1. NdBi₂O₄Br (P4/mmm, no. 123): GGA-PBE volumetric mass density 7.83 g cm⁻³, energy relative to competing phases -69 meV/atom
2. Li₃MnFe₄O₈ (P1, no. 1): r2SCAN meta-GGA cohesive energy of the solid 4.89 eV/atom, D(E_F) 0.15 per eV per atom